We ran r2SCAN meta-GGA on the point defect Sb_Pb (next to 1 S and 5 Se) in Pb2SeS in P4/nmm (1 in 16) and found that its lattice constant a is 4.296 angstrom, its c-axis lattice parameter is 12.10 angstrom, its average distance from the dopant site to its 6 nearest neighbors is 2.937 angstrom and its relative change in mean atomic volume is -0.724 %.
We ran PET-OMAD-S (machine-learned potential) on the point defect Mg_Ga in In2GaP2As in I-4m2 (1 in 5) and found that its substitution energy E_sub is -0.03 eV.